{"compound": "PbSnO₃", "space_group": "Amm2", "method": "PBE", "electron effective mass m* [mₑ]": 0.26}
{"compound": "LaLuO₃", "space_group": "P3m1", "method": "WC", "electron effective mass m* [mₑ]": 1.15}
{"compound": "LaYAl₂O₆", "space_group": "I4̄2m", "method": "PBEsol", "electron effective mass m* [mₑ]": 0.63}
{"compound": "Mo₄SeTe₇", "space_group": "Pm", "method": "rev-vdW-DF2", "remark": "doubtful", "electron effective mass m* [mₑ]": 0.53}
{"compound": "AlBN₂", "space_group": "P3m1", "method": "r2SCAN", "electron effective mass m* [mₑ]": 0.49}
{"compound": "MgZnAl₄O₈", "space_group": "F4̄3m", "system": "biaxially strained by +2.25% in the (001) plane, cell otherwise fixed", "method": "PBE", "electron effective mass m* [mₑ]": 0.33}
{"compound": "ScBi₂BO₆", "space_group": "R3", "method": "LAK", "electron effective mass m* [mₑ]": 1.02}
{"compound": "KYTi₂O₆", "space_group": "Amm2", "method": "PBE", "electron effective mass m* [mₑ]": 1.77}
{"compound": "In2GeSiO7", "space_group": "Cm", "method": "AM05", "electron effective mass m* [mₑ]": 0.30}
{"compound": "MgZnSn₂O₆", "space_group": "R3", "method": "PBEsol", "electron effective mass m* [mₑ]": 0.24}
{"compound": "beta-Si3N4", "space_group": "P63/m", "system": "at 6 GPa", "measured": "Si3N4 (amorphous): electron mass = 0.5 m_e (film, approximate value)", "method": "GFN1-xTB (tight binding)", "electron effective mass m* [mₑ]": 1.24}
{"compound": "Ba₂ZrTiO₆", "space_group": "Fm3̄m", "system": "ε_[110] = -1.5%, uniaxial", "method": "rev-vdW-DF2", "electron effective mass m* [mₑ]": 0.57}